Computed values

Q: What does r2SCAN+rVV10 give for ordered Hg0.8Cd0.2O [Ama2, #40]?
A: The K_0 is 55 GPa.